First-principles data

We ran LMBJ on InAlS₂Se (#36) (+1.5% (010) biaxial strain) and found that its CBM effective mass is 0.41 m_0.